Ti₂AlSb₃ in P4̄m2; r2SCAN; total magnetic moment per atom: 0.00 μB/atom
Au₅Al in C2/m; r2SCAN; total magnetic moment per atom: 0.00 μB/atom
Sc₈TcSi₇O₂₈ in Cm; r2SCAN0 (remark: the magnetic order is undecided); total magnetic moment per atom: 0.02 μB/atom
potassium metaantimonate (KSbO₃) in R3̄; HSE06; total magnetic moment per atom: 0.00 μB/atom
Mg₂PN₃ in Cmc2₁; HSE06+D3; total magnetic moment per atom: 0.00 μB/atom
AgHg₂BS₄ in Pmn2₁; HSE06; total magnetic moment per atom: 0.00 μB/atom
YMnIr in Pnma; r2SCAN+rVV10; total magnetic moment per atom: 0.00 μB/atom
LiEuCu2P2 in P-3m1; r2SCAN; total magnetic moment per atom: 0.00 μB/atom
Ba₈Bi₁₅PO₄₈ in P312; r2SCAN; total magnetic moment per atom: 0.00 μB/atom
PtCd₂In in P4₂/mnm; r2SCAN+rVV10; total magnetic moment per atom: 0.00 μB/atom
Pr₃HoO₆ in Ia3̄; r2SCAN (remark: 4f moments left out); total magnetic moment per atom: 0.00 μB/atom
NaAlPo2 in I4/mcm; r2SCAN+rVV10; total magnetic moment per atom: 0.00 μB/atom